AgCeKSe3 in P2_1/m; r2SCAN+rVV10 shifted to the HSE06 gap; RI at 589 nm (vibration direction 37° from a): 2.69; refractive index at 589 nm at 52° to the c axis: 3.22; real part of the refractive index for E ∥ b at 589 nm: 3.25